the reaction Si2H6* → 2 SiH3* on Mo(110) precovered with 7.1 F per nm², 1.12 nm² cell | harmonic transition-state theory on rev-vdW-DF2 (remark: this method missed its lab check on clean surfaces' barriers; the layer rearranges into a higher form than its reference, and a lower one may exist; further bonds break past the saddle) | log10(sr) at 300 °C, with sr the reactive sticking coefficient without blocking by the layer 0.0
the reaction HCOOH* → CHOH* + O* on Ir(111) precovered with 11.6 F per nm², 1.03 nm² cell | harmonic transition-state theory on rev-vdW-DF2 (remark: this method missed its lab check on clean surfaces' barriers; any barrier to entering the layer is left out) | log10(sr) at 300 °C, with sr the reactive sticking coefficient without blocking by the layer -5.7